Calculated properties

1. BaAl2Si2 [Pnma], (010) surface, 6.4 Å film: WC (remark: doubtful: it includes the strain energy of another functional's geometry) E<sub>surf</sub> 0.97 J m-2